Computed values

r²SCAN with HSE06 band edges run on magnesium zinc sulfide Mg₂ZnS₃ [Cc, no. 9], Eu atom occupying a Zn lattice site (Eu_Zn), in the growth that favours it most finished: defect formation energy at the valence band maximum (q = +1) = 0.16 eV, defect formation energy at the valence band maximum (q = 0) = 1.44 eV, defect formation energy at the valence band maximum (q = -1) = 5.99 eV
r²SCAN+rVV10 with HSE06 band edges run on SiAsTe₃ [R3̄, no. 148], Se atom occupying a Te lattice site (Se_Te), in the growth that favours it most finished: defect formation energy at the valence band maximum (q = 0) = 0.33 eV, defect formation energy at the valence band maximum (q = -2) = 2.50 eV